| compound | space group | system | functional | remark | total magnetic moment per cell [Bohr magnetons] | maximum spin magnetic moment on a single atom [Bohr magnetons] |
|---|---|---|---|---|---|---|
| CaGeO<sub>3</sub> perovskite | Pnma | vanadium substituting for Ge, sublattice concentration 1/8 | r²SCAN-L | - | 1 | 0.921 |
| Mg<sub>3</sub>Nb<sub>6</sub>O<sub>11</sub> | P-3m1 | Rh substituting for Mg (4-fold site), sublattice concentration 1/6 | SOGGA | - | 2.996 | 1.765 |
| GaAl3Sb4 | Cc | Ti substituting for Al (site 1 of 3), 1 in 12 | SOGGA | - | 1.001 | 0.817 |
| BaMg<sub>2</sub>P<sub>2</sub> | I4/mmm | Si substituting for P, sublattice concentration 1/18 | WC | doubtful | 0.250 | 0.104 |
| barium nickelate | P63mc | substitutional As on the Ni site, substitution level 1/6 | SCAN+rVV10 | - | 1 | 0.580 |
| Y<sub>6</sub>ScAlN<sub>8</sub> | R-3m | neutral Y-site vacancy (site 2 of 3), supercell of 48 atoms | DFT (r2SCAN) | doubtful: the moment doesn't fit the electron count, so bands are partly filled on this k-mesh | 2.194 | 0.306 |
| wurtzite ZnS | P63mc | Bi substituting for Zn, 1 in 18 | DFT (r2SCAN) | - | 1 | 0.272 |
| In<sub>3</sub>AlP<sub>3</sub>As | Pmm2 | neutral As-site vacancy, supercell of 32 atoms | r²SCAN+D4 | - | 0.969 | 0.061 |
| Mg2Si | Fm-3m | neutral Si vacancy, 48-atom cell | DFT-PBEsol | doubtful: the moment doesn't fit the electron count, so bands are partly filled on this k-mesh | 1.7 | 0.015 |
| chalcopyrite CuAlSe<sub>2</sub> | - | Ru substituting for Al, sublattice concentration 1/10 | hybrid DFT (HSE06) | - | 1 | 0.717 |
| HfSn<sub>2</sub>SiO<sub>8</sub> | I-4m2 | neutral Si-site vacancy, supercell of 48 atoms | DFT (r2SCAN) | - | 4 | 0.741 |
| FeSi<sub>2</sub> | Cmce | Rh substituting for Fe (site 2 of 2), sublattice concentration 1/8 | mTASK | - | 0.997 | 0.819 |